Simulation summary

We ran r²SCAN+U on CaNdNiTaO₆ (P2₁) and found that its ΔE_f is -3.1 eV atom⁻¹.
When YPd (Pnma) is calculated with r2SCAN meta-GGA, the ΔE_f is -0.9 eV atom⁻¹. Experimentally, YPd (phase not stated) has a formation enthalpy of -0.984 eV/atom (298 K, high temperature calorimetry).
We ran r2SCAN meta-GGA on ScGa₃O₆ (Pna2₁) and found that its ΔE_f is -2.5 eV atom⁻¹.
We ran r²SCAN+rVV10 on Pd₂Nb₅Mo₂N₆ (P3m1) and found that its ΔE_f is -1.0 eV atom⁻¹.
We ran r2SCAN meta-GGA on CsNb5W4Si18N36 (P-6) and found that its ΔE_f is -1.1 eV atom⁻¹.
We ran r²SCAN+rVV10 on Bi3SbS6 (P21/m) and found that its ΔE_f is -0.4 eV atom⁻¹.
When Fe₁₅Rh₈B₆ (Fm3̄m) is calculated with r2SCAN meta-GGA, the ΔE_f is -0.2 eV atom⁻¹.
When Zr₉C₂N₄ (P3̄c1) is calculated with r2SCAN meta-GGA, the ΔE_f is -1.3 eV atom⁻¹.